DFT results

At the r²SCAN+rVV10 level, the etch step *RhCl2 + *Cl → RhCl3(g) (the Rh is an adatom, and takes Cl from the terrace) on Rh(111) with 4.0 Cl per nm² on its terrace (0.99 nm² cell) (remark: its electronic state is in doubt; r2SCAN+rVV10's magnetism here may be an artefact) shows a rhodium-chlorine distance in the transition-state geometry, for the bond that forms of 2.62 Å, a Rh-Cl separation at the saddle point (bond broken in the reaction) of 2.78 Å and a lower bound on the magnitude of the transition-state imaginary frequency of 65 cm^-1.